First-principles data

An O atom (bonded to 3 Al at 1.79 to 1.85 Å; 2.6 Å from the defect's centre; 3.0 Å into the amorphous Al2O3 from the interface) at an O vacancy (charge +2; 2.1 Å into the amorphous Al2O3 from the interface) in a stack of Al2O3 on In3GaZn2O8 (both amorphous) was studied in HSE06 (remark: one small model of the interface; includes a wider rearrangement of the stack; atoms move off their sites), where its O IAO charge (ground state) equals -0.89 e.
Within HSE06 on HSE06+D3(BJ) geometries, an O atom (bonded to 3 Hf at 2.02 to 2.20 Å; 2.2 Å from the defect's centre; 4.1 Å into the amorphous HfO2 from the interface) at an O vacancy (charge +2; 3.2 Å into the amorphous HfO2 from the interface) in a stack of 1L WS2 covered by amorphous HfO2 (remark: one small model of the interface) is found to have an O IAO charge (ground state) of -0.79 e.